{"formula": "In4GaPAs4", "sg": "I4mm", "xc": "rSCAN", "DOS within ~0.2 eV of EF [states/eV per atom]": 0.520}
{"formula": "aluminum nitride", "sg": "P6_3/mmc, #194", "xc": "MEAM (force field)", "energy difference ΔE with respect to the wurtzite phase [meV/atom]": 222.7}
{"formula": "KYTi2O6", "sg": "P4/mmm, #123", "xc": "PET-OMAD-S (machine-learned potential)", "mean atomic volume [Å3/atom]": 11.4}
{"formula": "GeC", "sg": "R-3m", "case": "at 6 GPa", "xc": "PBE+D3(BJ)", "mean atomic volume [Å3/atom]": 13.4}
{"formula": "Ba2Sb", "sg": "I4/mmm, #139", "case": "strained +1.8% in shear between [110] and [001]", "xc": "r2SCAN+rVV10", "DOS within ~0.2 eV of EF [states/eV per atom]": 0.482}
{"formula": "TiHfNb3Ru5", "sg": "Pm, #6", "xc": "SevenNet-l3i5 (machine-learned potential)", "mean atomic volume [Å3/atom]": 16.0}
{"formula": "ZrGeSi2O8", "sg": "C2", "case": "-4.5% biaxial strain in the (100) plane", "xc": "DFT (PBEsol)", "me* [m₀]": 0.64}
{"formula": "HgZn5STe5", "sg": "P3m1, #156", "xc": "Stillinger-Weber (force field)", "mean atomic volume [Å3/atom]": 27.5}